1. CCCHO/Rh(100): rev-vdW-DF2 minimum adsorbate–surface C–Rh distance 2.00 Å, minimum adsorbate–surface O–Rh distance 2.13 Å, d_max(C-C) within the adsorbate 1.43 Å, C–H bond length in the adsorbate 1.10 Å, C–O bond length in the adsorbate 1.35 Å
2. corundum (alumina), pair made of a Ga dopant on an Al site and a Ca dopant on an Al site (GaAl–CaAl), charge 0, spin 1/2, about C1 symmetry, nucleus: Al with 6 O at 1.85 to 1.97 Å, 1.87 Å from the atom with the most spin: PBEsol on HSE06 geometries e²qQ/h of ²⁷Al -1.90 MHz, spin density integrated over the atom's Voronoi cell -0.003 electrons
3. substitutional Mn on Co sites at the CoSi(001)/TiN(111) interface (B20 CoSi, Ti-terminated TiN), solute coverage 1 atom per 1.15 nm², 6:15 coincidence cell, 0° rotation, TiN strained 1.5% and -2.4%: RPBE (remark: the same calculation in r2SCAN missed its lab check; an idealized interface, with no sites tried inside the TiN; the interface was relaxed in a higher electronic state; the conductor would break within itself first) Rice-Wang ΔW_sep per solute, solute retained on the cleaved CoSi surface (< 0 embrittling) 0.17 eV
4. Cl at the coincidence interface of Ru(0001) with bcc Ta(110), A = 0.76 nm² per solute, coincidence lattice of 6:5 surface meshes, azimuthal rotation 19.5°, Ta strained by 0.2% and -1.8%: DFT (r2SCAN) (remark: not checked against measurements; an idealized interface, with no sites tried inside the Ta; the conductor would break within itself first) free-surface segregation energy E_seg (substitutional site in bulk Ru → Ta fracture surface, negative if bound) -7.27 eV
5. amorphous In-Zn oxide (In:Zn = 2:1), H atom (of a hydroxyl; nearest O at 0.973 and 2.04 Å; its O has Zn at 1.96 Å (which has 4 O), Zn at 1.97 Å (4 O), In at 2.46 Å (5 O)) at interstitial H (charge -1; as a hydroxyl; nearest metals Zn at 2.3 Å, Zn at 2.4 Å, Zn at 2.7 Å, In at 2.7 Å and In at 3.0 Å): DFT (r2SCAN) (remark: such values missed their lab check, which had only other elements; a learned potential made the glass; it may ionize in a larger cell; metals trap two of the electrons, and in HSE06 such forms are almost never as stable as charge +1) quadrupolar coupling C_Q(²H) 0.268 MHz, electric field gradient asymmetry parameter 0.06
6. (10-10) surface of AlN with one NH2 group on each outermost aluminum atom and one hydrogen atom on each outermost nitrogen atom, reaction N-AlH2(NMe3)* + NH3 → N-AlH(NH2)(NMe3)* + H2 (co-reactant's ligand exchange; following N-H* + AlH3(NMe3) → N-AlH2(NMe3)* + H2; the grafted Al is bonded to one N and two NH2 of the surface), simulation cell of area 0.93 nm²: r2SCAN+rVV10 (remark: other bonds change too) highest occupied level of the slab relative to the vacuum level after the reaction and removal of any gaseous product -5.01 eV, slab LUMO energy relative to vacuum after the reaction step (any gaseous product removed) -0.95 eV, outward dipole moment change Δμ per cell after the reaction step, relative to the surface before it, excluding any gas-phase product -0.24 e Å
7. α-cristobalite SiO2(101) with a single-silanol surface concentration of 4.9 × 10¹⁴ cm⁻², reaction O-H* + SiCl4 + NH3 → O-SiCl3* + NH3·HCl (first ligand exchange), simulation cell of area 1.63 nm²: r2SCAN+rVV10 (remark: not checked against measurements) co-adsorption energy, both molecules, before reaction (negative = bound) -1.22 eV, ΔE (separated reactants → adsorbed products, before desorption) -2.20 eV
8. methyl-terminated OSG (SiCOH) with Me/Si ≈ 0.33 (Si30C10O55H30 cell), reaction Si-O + CH3OH → Si-OCH3 + H-O of one molecule with one Si-O bond, single typical site: bond length 1.64 Å, Si under attack with 3 O and 1 C neighbors, departing O with 2 Si neighbors and a bond angle of 132°: rev-vdW-DF2 on r2SCAN+rVV10 geometries (remark: not checked against measurements; the glass is a bond-switching model) initial-state energy (molecule next to the bond) referenced to the free gas and the bare glass -0.39 eV
9. H-terminated Ge(111) (one H per surface Ge atom), ordered monolayer of the alkene C6H12 (Ge-H* + R-CH=CH2 → Ge-CH2CH2R*, R = butyl), molecular coverage 3.61 nm⁻², 1 per periodic cell: optB88-vdW on rev-vdW-DF2 geometries (remark: this kind of calculation missed its lab check; such changes were mostly too negative) work function shift ΔΦ on coating (vacuum-level step, excluding band bending) -0.71 eV
10. Pd on Ta's site in amorphous Ni50Ta50, mean over sites: RPBE on r2SCAN geometries (remark: the same calculation in r2SCAN missed its lab check; a learned potential made the glass; only 2 sites gave a value; sites were chosen for an easy hop of the host's atom) ΔE_a vs Ta self-diffusion, vacancy hop (barrier difference − binding) 0.30 eV
11. a-In–Ga–Zn–O with cation ratio In:Ga:Zn = 2:1:3, O atom (bonded to 3 In at 2.03 to 2.08 Å), quenched sample no. 4, free of defects: r2SCAN with semicore states (remark: such values missed their lab check; a learned potential made the glass) electric quadrupole coupling constant C_Q of the O-17 nucleus 4.63 MHz
12. near-interfacial C-on-O defect (H added) in Al2O3 (amorphous) on In2O3(001) (bixbyite), depth into In2O3 (bixbyite) from interface 1: 2.5 Å: hybrid DFT (HSE06) (remark: one site in one model; the passivant doesn't stay bonded at the defect; includes a wider rearrangement of the stack; an unsure charge correction; its depth differs with its charge; this method missed its lab check) +7/+3 transition level above the VBM of bixbyite In2O3 2.49 eV